Calculated properties

When the H_i-V_N associate in alpha-GaN (charge +1, spin 1/2, about Cs symmetry, nucleus: Ga with 1 H at 1.79 Å and 3 N at 1.90 to 1.91 Å, 3.46 Å from the atom with the most spin) is calculated with r2SCAN on HSE06 geometries (remark: this charge is never the stable one), the quadrupole coupling eQVzz/h of ⁶⁹Ga is 53.7 MHz and the net spin on the atom (in its Voronoi cell) is 0.015 electrons.